Q: What does DFT-PBEsol give for Ga3 Pd1 Sr1 (I4mm, #107) (lattice parameters set to SrPdAl₃ values)?
A: The room-temperature resistivity is 17.4 μΩ·cm.

Q: What does HSE12s give for Mg1 Sn1 Te2 (R-3m, #166) (at a pressure of 1 GPa)?
A: The computed energy gap is 0.00 eV.

Task: estimate the revPBE0 result for Al6BAs7 (R3m).
Answer: mean atomic volume 21.9 Å3/atom

Q: What does DFT-HSE06 give for Mo2Ru3 (I4/mmm) (on the lattice of V2Ru3)?
A: The N(E) within ~0.2 eV of E_F is 0.739 states/eV per atom.